Within harmonic transition-state theory on optB88-vdW//rev-vdW-DF2, the reaction HCOOH* → HCOO* + H* on Ru(10-15) precovered with 1.8 PhEt per nm² (1.69 nm² cell, PhEt: ethylbenzene) (remark: the same calculation in rev-vdW-DF2 missed its lab check on clean surfaces' barriers; an adsorbed state may be short-lived) is found to have a log10(kf/s⁻¹) at 200 °C of 8.5, a log10(kf/s⁻¹) at 300 °C of 9.3 and a log10(kf/s⁻¹) at 400 °C of 9.8. Mg_6 on H-terminated Si(100)-(2×1), one H per dimer atom (lowest form found, unreacted with the surface) was studied in rev-vdW-DF2 (remark: the same calculation in r2SCAN+rVV10 missed its lab check; the intact adatom is only metastable; a larger cell may hold a lower, longer shape; rests on an intact structure that is metastable against reacting with the surface), where its energy per atom to break the cluster up completely into isolated adatoms on the surface equals 0.24 eV and its energy to remove one atom from the cluster as an isolated adatom equals 0.58 eV.